First-principles data

- surface step SiCl$_{2}$I(ads) → SiCl$_{2}$(ads) + I(ads) on CsCl-structured RuSi(110) with mixed Ru/Si termination: r2SCAN+rVV10//rev-vdW-DF2 (remark: not checked against measurements) reaction energy (each species adsorbed separately) -0.15 eV
- ZrO$_{2}$ (amorphous) between the (111) faces of two platinum electrodes, Zr atom (bonded to 7 O at 2.06 to 2.40 Å; 4.8 Å into the amorphous ZrO2 from the electrode's outer plane) in a stack: r2SCAN ΔSCF (remark: atoms' shifts narrowly missed their lab check; one small model of the interface; the shift's zero is unsure by a few tenths of an eV) core-level Zr 3d binding-energy shift (relative to the mean line 3 to 5.5 Å from the metal in the amorphous ZrO2) 0.11 eV
- β-Si3N4(0001) with 6.0 OH and 6.0 NH per nm², reaction O-H* + HfCp2Me2 → O-Hf(C5H5)2Me* + CH4 (HfCp2Me2 = bis(cyclopentadienyl)dimethylhafnium), 1.50 nm² cell, gas at 10 Pa: transition-state theory on optB88-vdW//r2SCAN+rVV10 (remark: not checked against measurements; the slab has a lower form) Arrhenius activation energy of desorption of the gaseous product (250 °C) 0.14 eV, log10 of the rate constant of desorption of the gaseous product in s⁻¹ (250 °C) 11.9
- the reaction CO2* → CO* + O* on Si-terminated TaSi2(10-12): RPBE//rev-vdW-DF2 (remark: not checked against measurements; the surface itself rearranges) reaction energy (each species adsorbed separately) -1.62 eV
- third transition state in the aqueous cleavage of the Si-Si bond of SiHF-Si on an edge of a ten-atom cage cut from silicon and capped with H, as on a (100) face (a cluster model of silicon) by OH⁻, 3 further explicit waters, etchant at 1 mol/L, associative path; at this point: H transfer: B3LYP-D4/C-PCM Si-Si distance (bond to the leaving group) 4.171 Å, magnitude of the imaginary frequency 971 cm-1
- gas-phase EI fragmentation pathway SnFI$_{3}$ + e⁻ → SnI$_{3}$ + F⁺ + 2e⁻: r2SCAN-D4//ωB97X-D3(BJ) (remark: not checked against measurements) thermochemical threshold energy at 0 K 21.91 eV
- non-crystalline In–Ga–Zn oxide with [In]:[Ga]:[Zn] = 1:1:2, Zn atom (bonded to 4 O; 3.53 Å from the defect) at an O vacancy holding one H (charge -1; as H on metal; the missing O was bonded to 2 In and 2 Zn; nearest metals Zn at 1.6 Å, In at 1.9 Å, Zn at 2.3 Å, In at 2.8 Å and Zn at 3.5 Å): r2SCAN meta-GGA (remark: such values missed their lab check; a learned potential made the glass; metals trap two of the electrons, and in HSE06 such forms are almost never as stable as charge +1) quadrupole coupling C_Q of ⁶⁷Zn 27.1 MHz, field-gradient asymmetry η 0.50
- gaseous CF2ICF2I, name: tetrafluoro-1,2-diiodoethane: ωB97M-V//ωB97X-D3(BJ) I 5p share of the extra electron's orbital in the fragmented anion 97 %, root-mean-square radius of the extra electron's orbital in the fragmented anion 2.3 Å
- gaseous N,N'-diisopropylacetamidine (HiPr-amd), C atom (bonded to 3 H and C; C-C 1.51 Å), isolated molecule: r2SCAN+rVV10 bond length C-H 1.09 Å
- O vacancy near the interface of monoclinic HfO$_{2}$(001) on amorphous SiO$_{2}$, 0.7 Å into the monoclinic HfO2 from interface 1, total charge +1, reaction: H in the O vacancy → the vacancy + H on a nearby anion: r2SCAN meta-GGA (remark: one path at one site in one model; the end is hardly a minimum; only H's modes are counted; not checked against measurements) zero-point correction to the forward barrier (with hydrogen) 0.049 eV, zero-point correction to the forward barrier (with deuterium) 0.035 eV, zero-point correction to the reverse barrier (with hydrogen) -0.044 eV, zero-point correction to the reverse barrier (with deuterium) -0.031 eV, zero-point correction to the reaction energy (with hydrogen) 0.093 eV, zero-point correction to the reaction energy (with deuterium) 0.066 eV
- hcp Ru (space group P63/mmc), Zn on Ru's site: DFT (PBEsol) (remark: this method missed its lab check) lowest principal value of the elastic dipole (positive if it expands the crystal) -0.3 eV, middle principal value of the elastic dipole (positive if it expands the crystal) -0.3 eV, highest principal value of the elastic dipole (positive if it expands the crystal) 2.4 eV
- gas-phase reaction Hf(CH3O)3Cp + C6H5OH → Hf(OC6H5)(CH3O)3 + CpH, second reactant: a molecular model of a phenolic hydroxyl; surface modeled: an oxidised carbon mask, or a resist: r2SCAN-D4//ωB97X-D3(BJ) (remark: not checked against measurements; part of the path wasn't followed, so the barrier may be higher) activation enthalpy at 298 K (from separated reactants, singlet path) 31.4 kJ/mol